initially bare Si(100), with buckled dimers (p(2×2)), after adding 10.2 Cl per nm², one impact of a neutral 25 eV Kr atom, incident along the normal, aimed at a point 0.1 Å from the highest Si atom, on a line that passes 1.85 Å from Cl 1.0 Å above the top and 0.10 Å from Si at the top, slab at 0 K
functional: r2SCAN molecular dynamics
remark: not checked against measurements; one trajectory, not a mean
reflected Kr kinetic energy: 0.90 eV
Kr energy retention on reflection: 3.6 %
Kr reflection angle (from the surface normal): 38 °
angle between the incident and final velocities of the scattered Kr: 142 °
kinetic energy of the SiCl2 ejected from the front: 0.95 eV
exit angle of the SiCl2 ejected from the front (from the normal): 11 degrees